Computed values

We ran LDA on Co3 Zn1 (11-20) (space group No. 187) (film 7.5 angstroms in thickness) and found that its magnetization M is 1.2 μB per atom.
We ran PBEsol on Ag2 Fe1 S3 Se1 Sn1 (space group No. 31) (remark: not the ground state) and found that its magnetization M is 0.5 μB per atom.
We ran PBEsol on Co1 Ni4 (100) (space group No. 12) (film 7.1 angstroms in thickness) and found that its magnetization M is 0.9 μB per atom.
When Cl1 Ni1 O3 Sr2 (100) (space group No. 129) (film 7.6 angstroms in thickness) is calculated with r2SCAN, the magnetization M is 0.1 μB per atom.
We ran r²SCAN+rVV10 on Cl6 Cr2 In1 (space group No. 162) and found that its magnetization M is 0.8 μB per atom.
We ran PBEsol on Hf1 Mn1 Ru2 Sc2 (space group No. 139) and found that its magnetization M is 0.4 μB per atom.
When a free-standing 2D crystal of Se4 Te1 V1 (space group No. 12) (3-layer slab) is calculated with HSE06+D3(BJ), the magnetization M is 0.2 μB per atom.
We ran BEEF-vdW on Co2 Ga1 Nb1 (110) (space group No. 225) (film 8.3 angstroms in thickness) and found that its magnetization M is 0.1 μB per atom.